| Formula | Space group | Method | Result |
|---|---|---|---|
| HfW | Cmmm, #65 | DFT (PBE) | volume 18.5 Å3/atom |
| AlBAs2 | P-6m2 | PBE0 | theoretical energy band gap 0.00 eV |